Computed values

InGaZnO4 (amorphous, quench rate = 3 K/ps), O atom (bonded to 2 Ga and 1 Zn; 2.84 Å from the defect) at an O vacancy holding one H (charge +1; as H on metal; the missing O was bonded to 1 In, 1 Ga and 2 Zn; nearest metals Ga at 1.9 Å, Zn at 2.1 Å, Zn at 2.5 Å, In at 2.6 Å and Ga at 3.5 Å) by r2SCAN (remark: not checked against measurements; a learned potential made the glass; without the cell's charged background, about 0.2 eV higher per unit of positive charge; with the core hole its sign may differ) → initial-state contribution to the O 1s binding energy shift from the average over O atoms in the defect-free film 0.24 eV, O 1s BE shift (initial state only, same atom, defective minus pristine) 0.06 eV